crystal  space group  method  remark  directional harmonic mean hole mass ⟨1/mh*⟩⁻¹ [m_e]  Hill shear modulus [GPa]  Young's modulus (Voigt–Reuss–Hill average) [GPa]  elastic constant C11 [GPa]  elastic constant C12 [GPa]
PAt3  R-3  vdW-DF2  doubtful: it relaxed to a cell whose proportions differ from the given one's by over 8%  2.255  3.88  9.98  16.59  6.01